beta-Si3N4 (space group P6_3/m, hexagonal), B(Si)–C(N) complex, charge -1, spin 1/2, on the N site with 3 Si at a mean 1.73 Å, about Cs symmetry, nucleus: N with 1 B at 1.62 Å and 2 Si at 1.71 to 1.72 Å, 2.65 Å from the atom with the most spin, mean of 2 alike / DD-PBE0 on HSE06 geometries / ¹⁴N isotropic hyperfine coupling constant 7.53 MHz / ¹⁴N dipolar HFCC A_dip (A∥ = A_iso + 2A_dip) 1.15 MHz / ¹⁴N nuclear quadrupole coupling constant -2.52 MHz / spin-up minus spin-down electron count in the atom's Voronoi cell 0.020 electrons
wurtzite GaN (space group P6_3mc, hexagonal), Ti(i) center, charge +1, spin 3/2, about C3v symmetry, nucleus: N with 4 Ga at 1.92 to 2.05 Å and 1 Ti at 2.18 Å, 2.18 Å from the atom with the most spin, mean of 3 alike / PBEsol on HSE06 geometries (remark: the ground state is unsure) / ¹⁴N isotropic hyperfine coupling constant 4.73 MHz / ¹⁴N dipolar HFCC A_dip (A∥ = A_iso + 2A_dip) -0.83 MHz / ¹⁴N nuclear quadrupole coupling constant 0.27 MHz / spin-up minus spin-down electron count in the atom's Voronoi cell 0.128 electrons